According to ωB97M-V//ωB97X-D3(BJ), gaseous YCl2(SMe) (name: dichloro(methanethiolato)yttrium) (remark: not checked against measurements) has a vertical IE of 9.35 eV, an IE_ad of 8.65 eV, an EA_v of 1.11 eV, an adiabatic electron affinity (EA_a) of 1.26 eV and an E(neutral) − E(anion) at the anion's equilibrium geometry of 1.42 eV.

According to r²SCAN, F_O in amorphous Ga-Zn oxide (Ga:Zn = 5:1) (in place of an O atom that had three Ga neighbors at 1.83, 1.84 and 1.92 Å, Fermi level at the bottom of the conduction band, with 1/2 F2 and 1/2 O2 as references) (remark: a learned potential made the glass; not checked against measurements; one site in one model) has a defect formation energy E^f[X^q] for q = +1 of 0.73 eV.

According to DD-r2SCAN, Rh_Zn in wurtzite OZn (total spin moment of 2 μB in the +1 charge state and 3 μB in the 0 charge state) has a trap level Et − Ev (+/0) of 1.58 eV and a trap depth Ec − Et (+/0) of 1.76 eV.

At the PBE0-D3(BJ)//ωB97X-D3(BJ) level, CH4 oxidative addition at the (acac)Rh fragment to form (acac)RhH(CH3) in the gas phase (acac: acetylacetonate) (remark: the same calculation in ωB97M-V missed its lab check on activation energies; a ground state's spin is unsure) shows a ΔH‡ (298 K, triplet path, vs. separated reactants) of 12.0 kJ/mol.

According to r2SCAN+rVV10, an inhibitor layer of pentanenitrile (bound by BuCN → C5H8N* + ½ H2) on bare W(110) slab (1.48 nm² supercell, coverage of 0.7 molecules/nm²) has a mean surface-adsorbate C-W bond length of 2.36 Å, a mean surface-adsorbate N-W bond length of 2.12 Å, a mean Q_Bader of a molecule's largest adsorbed fragment of -1.88 e and a change in the cell's dipole moment from the uninhibited surface (positive if its positive end points outward) of 0.59 e Å.

At the RPBE//rev-vdW-DF2 level, CCHOH(a) → CCHO(a) + H(a) on the Ru(0001) facet shows an activation barrier relative to the adsorbed reactant of 0.75 eV.

According to PBE0-D3(BJ), the gas-phase reaction TaF3(OH)2 → TaF3(OH) + OH (remark: not checked against measurements) has a bond dissociation enthalpy at 298 K of 466.6 kJ/mol and an entropy of reaction, ΔS_rxn (T = 298 K, P = 1 bar) of 163 J/(mol K).

According to transition-state theory on ωB97M-V//r2SCAN+rVV10, HfCl4 adsorbed on a full inhibitor layer of acetylacetone (enol) (bound by Hacac + OH* → C5H7O2* + H2O; 3.0 per nm²), less one molecule per cell, on hydroxylated m-ZrO2(-111) with 4.5 bridging OH/nm² (A = 1.33 nm², P = 10 Pa) (remark: not checked against measurements; the reference layer relaxed to a lower form; with estimated vibrations) has a log10(equilibrium coverage) of the molecularly adsorbed species at 250 °C, as a fraction of sites and with reactions neglected of 0.0.

At the transition-state theory on optB88-vdW//r2SCAN+rVV10 level, bis(tert-butylimido)bis(dimethylamido)molybdenum adsorbed on β-Si3N4(0001) with 6.0 OH/nm² and 6.0 NH/nm² (A = 1.50 nm² per cell) (remark: not checked against measurements; the slab has a lower form) shows an Arrhenius parameter Ea of molecular desorption at 250 °C of 1.23 eV, a 150 °C rate constant for desorption as the intact molecule, as log10(k/s⁻¹) of 5.6, a 250 °C rate constant for desorption as the intact molecule, as log10(k/s⁻¹) of 8.4, a 350 °C rate constant for desorption as the intact molecule, as log10(k/s⁻¹) of 10.3 and a 450 °C rate constant for desorption as the intact molecule, as log10(k/s⁻¹) of 11.7.

According to r²SCAN, Mn on Al's site in Al3Sc in Pm-3m (remark: not checked against measurements) has a Mn impurity formation energy, referenced to bulk Mn and bulk Al of 0.31 eV.

At the r²SCAN level, Cu_i in c-Si (lowest-energy configuration for each charge state) shows a one third of the trace of the isotropic elastic dipole tensor, Tr(P)/3, in the 0 charge state (positive if the defect expands the lattice) of 2.5 eV.

At the r2SCAN+rVV10//rev-vdW-DF2 level, TiI4* + Al* → TiI3* + AlI* on Al-terminated Al3Ti(110) (remark: this method puts whole depositions too far uphill; may include the slab's own magnetism) shows a reaction energy with each species adsorbed separately of -0.25 eV.

According to TASK on r2SCAN geometries, Si3Ge:Al (P-4m2, [Al] = 3.8×10²⁰ cm⁻³, 3.12% of Ge sites) (ordered-alloy model without spin-orbit coupling, periodic arrangement of neutral dopant atoms, undoped bulk r2SCAN cell dimensions) (remark: not checked against measurements) has a zone-folding-corrected Fermi velocity ratio vF(doped)/vF(undoped band) of 0.97, a spectral weight retained by the unfolded band at EF of 92 %, an Al character of the band at the Fermi surface of 2.1 % and a projection of the pristine host band onto the atom the dopant replaces, at the Fermi surface of 1.1 %.

According to r2SCAN+rVV10, atomic Cl adsorbed on α-quartz SiO2(0001) with 9.7 F per nm² (adsorbate density 0.70 nm^-2) has a surface distortion energy of 0.01 eV, an interaction energy of the strained adsorbate and surface in the distortion/interaction analysis of -0.20 eV, an E_ads,nl (nonlocal dispersion part of the adsorption energy) of -0.09 eV and a ZPE change on adsorption of 0.01 eV.

At the PBEsol + Landauer transport level, Sn at the Σ3 (112)[1-10] symmetric tilt grain boundary (coherent twin) in bcc Mo (substituting for Mo, 1.37 solute atoms per nm²) (remark: the same calculation in r2SCAN missed its lab check on pure metals' clean boundaries; may not be converged) shows an excess specific resistance relative to the clean boundary of 0.158 fΩ m², a resistance–area product (RA) of 0.806 fΩ m², an average probability of electron reflection of 50.0 % and an area-normalized Landauer conductance of 0.6204 ×10¹⁵ S/m².

At the HISS level, a Si dangling bond (backed by three Si) near the interface of HfO2 on Si(001) (0.7 Å into the Si from interface 2, the lower (001) face of Si against HfO2, total charge 0, reaction: Si• + H2 → Si-H + H) (remark: one path at one site in one model; the bonds that change differ from those named; the released atom ends up bonded, not free; the same calculation in HSE06 missed its lab check) shows an EIS relative to neutral DB + H2(g) of 0.03 eV, an energy of the transition state with respect to the neutral dangling bond plus free H2 of 0.89 eV, a FS energy referenced to the separated reactants, neutral dangling bond and gas-phase H2 of 0.00 eV and a total-energy change from separated reactants to separated products of 1.02 eV.